When a sheet of S₃SeW₂ (Cm, no. 8) (2 layers) is calculated with rev-vdW-DF2 (remark: doubtful), the m_e* is 0.45 m0.
When Y6Au4AlGa (I4/mmm) is calculated with vdW-DF, the DOS within ~0.4 eV of E_F is 0.662 states/eV per atom.
When the point defect S_N in In₃La₉N₂ (P3̄m1, no. 164) (1 in 4) is calculated with r2SCAN (remark: doubtful), the substitutional energy is -0.36 eV.
When a neutral Sc-on-Pd antisite (next to 3 Al, 6 Pd and 5 Sc) in Sc2Pd3Al (P-3m1) (48-atom cell) is calculated with r2SCAN, the mean outward relaxation of the nearest neighbours around the defect is 0.024 Å and the maximum atomic displacement in the host lattice is 0.225 Å.
When a (001)-oriented Nb₉Ta₂ surface (C2/m, no. 12) (18.6 Å film) is calculated with r²SCAN+SOC, the workfunction is 3.85 eV.
When the point defect Ga_Al (site 2 of 3) in Al₃B₂P₅ (R3m, no. 160) (1 in 9) is calculated with r2SCAN, the a is 3.602 Å, the lattice parameter c is 45.17 Å, the average of the 4 shortest interatomic distances from the doping site is 2.299 Å and the change in average atomic volume is -0.162 %.
When the point defect Pd_Ir (site 3 of 4) in Hf₂Ir₉Zr (P4/mmm, no. 123) (5.56% Pd) is calculated with MS-PBEl, the DOS within ~0.4 eV of E_F is 0.704 states/eV per atom.
We ran rVV10 on the neutral point defect Vac_S (site 5 of 5) in S₅Se₃TaW₃ (Cm, no. 8) (24-atom cell) and found that its DOS within ~0.4 eV of E_F is 0.380 states/eV per atom.
We ran HSE06 on the neutral point defect Vac_Au (4-fold site) in Al₄Au₃MgSr₂ (P4̄m2, no. 115) (30-atom cell) and found that its DOS within ~0.4 eV of E_F is 0.426 states/eV per atom.
When a sheet of PtTe₆V₂ (C2/m, no. 12) (2 layers) is calculated with r²SCAN+D3(BJ), the DOS within ~0.2 eV of E_F is 0.541 states/eV per atom, the degree of spin polarisation around E_F is 48.16 % and the largest local magnetic moment (spin contribution) is 1.855 μ_B.
When the neutral point defect Vac_Al (site 3 of 3) in AlAsInSb (Pm, no. 6) (24-atom cell) is calculated with r2SCAN, the mean outward relaxation of the nearest neighbours around the defect is -0.204 Å and the maximum atomic displacement in the host lattice is 0.250 Å.
When AuPSr (P2₁3, no. 198) is calculated with rev-vdW-DF2, the orientationally averaged effective hole mass (harmonic average) is 0.640 m0.